Crystal  Symmetry  System  Functional  Remark  Result
trigonal GaInPSb  P3m1, trigonal  constrained to the InGaAsSb lattice  PET-OMat-S (machine-learned potential)  -  lowest optical phonon frequency at Γ (imaginary shown as negative) 45.41 cm⁻¹
rhombohedral AgIn2 intermetallic  R3m, rhombohedral  +1.5% [11-20] uniaxial strain  PBE  doubtful: the cells may differ in a second way, such as a distortion that only some of them made, so their differences needn't come from the stated change  DOS near EF (about ±0.2 eV) 0.386 states/eV per atom; E_strain -2.622 meV per atom; longitudinal stress in uniaxial tension (+) or compression (−) 0.380 GPa
GeBiSb3Te7  P3m1  +3% biaxial strain in the (0001) plane, other dimensions held  GLLB-SC  -  calculated smallest direct gap 0.465 eV
trigonal scandium gallium nitride (ScGaN2)  P3m1, trigonal  -  LDA (VWN)  -  effective mass of electrons 0.22 m0